We ran r2SCAN+rVV10 on the thallium erbium magnesium bromide TlErMgBr6 (P-31c) and found that its nearest-neighbour bond length d(Mg–Br) is 2.68 Å, its nearest-neighbour bond length d(Er–Br) is 2.76 Å and its nearest-neighbour bond length d(Tl–Br) is 3.26 Å. We ran DFT (r2SCAN) on Mg3Rh2AuIn3 intermetallic (P-62m) and found that its nearest-neighbour bond length d(Mg–Au) is 2.71 Å, its nearest-neighbour bond length d(Mg–Rh) is 2.74 Å and its nearest-neighbour bond length d(Rh–In) is 2.86 Å.